Calculated properties

## ordered inverse spinel Zn2SnO4 (P4122), H_i
r2SCAN meta-GGA results
net atomic charge of H from Bader analysis, defect charge state +1: 0.60 e